Q: What does HSE12 give for MgPt5 [No. 123] (cell parameters taken from Pt5Ag)?
A: The calculated electronic band gap is 0.00 eV.

Q: What does HSE06 give for Ti2NbMoAl4 [Pmmm]?
A: The calculated electronic band gap is 0.00 eV.